Calculations on the reaction RuF5* → RuF4* + F* on Ru(0001) with optB88-vdW//rev-vdW-DF2 (remark: this method puts whole depositions too far uphill) yield a reaction energy (each species adsorbed separately) of -0.43 eV.
With r2SCAN+rVV10, we obtain for the reaction MoO2Cl2 → MoOCl2* + O* at a full inhibitor layer of pyrrole (bound by pyrrole → C4H4N* + ½ H2; 4.6 per nm²) on clean (110) surface of molybdenum (1.54 nm² surface unit cell) (remark: not checked against measurements; includes a rearrangement of the surface; the inhibitors move aside, over an unknown barrier) a reaction energy (from the separated reactants to the adsorbed products) of -1.91 eV.